{"formula": "kesterite Cu2ZnSnSe4", "sg": "I-4", "xc": "r²SCAN", "n-type Fermi surface complexity factor N_v*K* at 10²⁰ cm⁻³ and 600 K": 1.7, "p-type N_v*K* at 600 K and a carrier density of 10²⁰ cm⁻³": 3.0, "PF(best axis)/PF(polycrystal) for hole doping": 1.01}
{"formula": "rhombohedral As2TeSe2", "sg": "No. 166", "case": "temperature: 600, doping: 20", "xc": "r²SCAN", "n-type Fermi surface complexity factor N_v*K* at 10²⁰ cm⁻³ and 600 K": 11.3, "n-type power factor anisotropy at 600 K (best-axis peak over worst-axis value at the same doping)": 2.7, "p-type N_v*K* at 600 K and a carrier density of 10²⁰ cm⁻³": 8.8, "p-type power factor anisotropy at 600 K (best-axis peak over worst-axis value at the same doping)": 1.6, "two-signed Seebeck coefficient at 600 K [μV/K]": -30}